Simulation summary

formula & case & functional & remark & result \\
\hline
P63mc GaN containing 1.2×10²¹ cm⁻³ of Ge_N substitutional defects (2.78% of N sites) & periodic array of neutral dopants, at the undoped r2SCAN lattice, no spin-orbit coupling & TASK on r2SCAN geometries & not checked against measurements; the valence band edge is ill-defined & calculated mean energy of the third-lowest minority-spin impurity band in the gap (above the valence band edge) 1.43 eV; calculated bottom of the third-lowest minority-spin impurity band in the gap (above the valence band edge) 1.30 eV; calculated top of the third-lowest minority-spin impurity band in the gap (above the valence band edge) 1.62 eV; filling of the third-lowest minority-spin impurity band in the gap 13 %; share on Ge of the third-lowest minority-spin impurity band in the gap 31 %; share on Ge's neighbors of the third-lowest minority-spin impurity band in the gap 25 % \\
heavily Sb-doped 4H-SiC (P6_3mc) with 6.25% substitution on the C sublattice (3.0×10²¹ cm⁻³) & periodic array of neutral dopants, site beside 4 Si (hexagonal), at the undoped r2SCAN lattice, site symmetry 3m, no spin-orbit coupling & LAK on r2SCAN geometries & not checked against measurements; another form is close in energy, and other methods may prefer it; the valence band edge is ill-defined & calculated mean energy of the third-lowest minority-spin impurity band in the gap (above the valence band edge) 2.23 eV; calculated bottom of the third-lowest minority-spin impurity band in the gap (above the valence band edge) 1.75 eV; calculated top of the third-lowest minority-spin impurity band in the gap (above the valence band edge) 2.71 eV; filling of the third-lowest minority-spin impurity band in the gap 18 %; share on Sb of the third-lowest minority-spin impurity band in the gap 19 %; share on Sb's neighbors of the third-lowest minority-spin impurity band in the gap 29 % \\
heavily Ga-doped 4H-SiC (P6_3mc) with 6.25% substitution on the C sublattice (3.0×10²¹ cm⁻³) & periodic array of neutral dopants, site beside 4 Si (hexagonal), at the undoped r2SCAN lattice, site symmetry 3m, no spin-orbit coupling & LAK on r2SCAN geometries & not checked against measurements; another form is close in energy, and other methods may prefer it; the valence band edge is ill-defined & calculated mean energy of the third-lowest minority-spin impurity band in the gap (above the valence band edge) 1.92 eV; calculated bottom of the third-lowest minority-spin impurity band in the gap (above the valence band edge) 0.91 eV; calculated top of the third-lowest minority-spin impurity band in the gap (above the valence band edge) 2.74 eV; filling of the third-lowest minority-spin impurity band in the gap 40 %; share on Ga of the third-lowest minority-spin impurity band in the gap 36 %; share on Ga's neighbors of the third-lowest minority-spin impurity band in the gap 32 % \\
4H-SiC (P63mc) with In on 2.78% of the C sites (1.3×10²¹ cm⁻³) & periodic array of neutral dopants, site beside 4 Si (hexagonal), at the undoped r2SCAN lattice, site symmetry 3m, no spin-orbit coupling & TASK on r2SCAN geometries & not checked against measurements; another form is close in energy, and other methods may prefer it & calculated mean energy of the third-lowest minority-spin impurity band in the gap (above the valence band edge) 2.21 eV; calculated bottom of the third-lowest minority-spin impurity band in the gap (above the valence band edge) 1.82 eV; calculated top of the third-lowest minority-spin impurity band in the gap (above the valence band edge) 2.51 eV; filling of the third-lowest minority-spin impurity band in the gap 33 %; share on In of the third-lowest minority-spin impurity band in the gap 31 %; share on In's neighbors of the third-lowest minority-spin impurity band in the gap 25 % \\
heavily In-doped 4H-SiC (P6_3mc) with 6.25% substitution on the C sublattice (3.0×10²¹ cm⁻³) & periodic array of neutral dopants, site beside 4 Si (hexagonal), at the undoped r2SCAN lattice, site symmetry 3m, no spin-orbit coupling & LAK on r2SCAN geometries & not checked against measurements; another form is close in energy, and other methods may prefer it & calculated mean energy of the third-lowest minority-spin impurity band in the gap (above the valence band edge) 2.71 eV; calculated bottom of the third-lowest minority-spin impurity band in the gap (above the valence band edge) 2.23 eV; calculated top of the third-lowest minority-spin impurity band in the gap (above the valence band edge) 3.40 eV; filling of the third-lowest minority-spin impurity band in the gap 40 %; share on In of the third-lowest minority-spin impurity band in the gap 31 %; share on In's neighbors of the third-lowest minority-spin impurity band in the gap 27 % \\
GaN (P63mc) with Si on 6.25% of the N sites (2.7×10²¹ cm⁻³) & periodic array of neutral dopants, at the undoped r2SCAN lattice, no spin-orbit coupling & r²SCAN & not checked against measurements; the valence band edge is ill-defined & calculated mean energy of the third-lowest minority-spin impurity band in the gap (above the valence band edge) 1.51 eV; calculated bottom of the third-lowest minority-spin impurity band in the gap (above the valence band edge) 0.77 eV; calculated top of the third-lowest minority-spin impurity band in the gap (above the valence band edge) 2.09 eV; filling of the third-lowest minority-spin impurity band in the gap 39 %; share on Si of the third-lowest minority-spin impurity band in the gap 25 %; share on Si's neighbors of the third-lowest minority-spin impurity band in the gap 34 % \\